Simulation summary

YLuTaAsO8 (I-4m2)
functional: DFT-r2SCAN
lowest optical phonon at the zone centre (negative if imaginary): 83.12 cm⁻¹
mean electronic relative permittivity: 3.539
long-wavelength refractive index (mean over directions): 1.881
birefringence (extraordinary less ordinary index): 0.145

AgAlSe2 (P4_2/m, #84)
functional: PET-OMAD-S (machine-learned potential)
lowest optical phonon at the zone centre (negative if imaginary): 30.71 cm⁻¹

TaPd (P4/mmm, #123)
functional: DFT (LDA)
lowest optical phonon at the zone centre (negative if imaginary): 133.2 cm⁻¹

RbAlSi (P6_3/mmc, #194), cell parameters taken from KAlSi
functional: DFT-r2SCAN
lowest optical phonon at the zone centre (negative if imaginary): 64.48 cm⁻¹

RbNa2SbO4 (I-42m, #121), (001) plane strained biaxially by +3%
functional: DFT-PBEsol
lowest optical phonon at the zone centre (negative if imaginary): 91.93 cm⁻¹
mean electronic relative permittivity: 2.908
long-wavelength refractive index (mean over directions): 1.705
birefringence (extraordinary less ordinary index): 0.019

SrV2O6 (C2/m, #12), +2.4% biaxial strain parallel to (010), zero out-of-plane strain
functional: r2SCAN+D3(BJ)
lowest optical phonon at the zone centre (negative if imaginary): 78.65 cm⁻¹
mean electronic relative permittivity: 4.382
long-wavelength refractive index (mean over directions): 2.093

Mo2NbSi2 (P4/mbm)
functional: DFT-PBEsol
lowest optical phonon at the zone centre (negative if imaginary): -94.53 cm⁻¹

defect chalcopyrite ZnGa2Te4 (I-4)
functional: DFT-r2SCAN
lowest optical phonon at the zone centre (negative if imaginary): 61.59 cm⁻¹
mean lattice thermal conductivity at 300 K: 5.617 W/(m K)
lattice thermal conductivity across the c axis at 300 K: 5.268 W/(m K)
lattice thermal conductivity along the c axis at 300 K: 6.316 W/(m K)
mean lattice thermal conductivity at 300 K with a single isotope of each element: 5.761 W/(m K)

Al3P2As (C222)
functional: PET-OMat-S (machine-learned potential)
lowest optical phonon at the zone centre (negative if imaginary): 102.2 cm⁻¹
mean lattice thermal conductivity at 300 K: 37.10 W/(m K)
mean lattice thermal conductivity at 300 K with a single isotope of each element: 37.10 W/(m K)

HfTiMoCu (P4mm, #99), cell parameters taken from HfTiMoPd
functional: PET-OMat-S (machine-learned potential)
lowest optical phonon at the zone centre (negative if imaginary): 87.94 cm⁻¹

Ru2CuAl (Pmmm)
functional: DFT-HSE06
lowest optical phonon at the zone centre (negative if imaginary): 153.5 cm⁻¹

SrZrPd2 (P4/mmm, #123)
functional: DFT-HSE06
lowest optical phonon at the zone centre (negative if imaginary): 59.42 cm⁻¹

MnPd2Sn (Fm-3m, #225)
functional: DFT-r2SCAN
lowest optical phonon at the zone centre (negative if imaginary): 103.3 cm⁻¹

HfPtO4 (I41md), on the lattice of GePtO4
functional: SevenNet-l3i5+D3(BJ) (machine-learned potential)
lowest optical phonon at the zone centre (negative if imaginary): -178.3 cm⁻¹

Cd2Sn2P3Sb (C2), +1.5% biaxial strain in the (010) plane
functional: DFT-r2SCAN
lowest optical phonon at the zone centre (negative if imaginary): 52.19 cm⁻¹

Cs2SrH4 (I4/mmm, #139)
functional: WC
lowest optical phonon at the zone centre (negative if imaginary): 43.32 cm⁻¹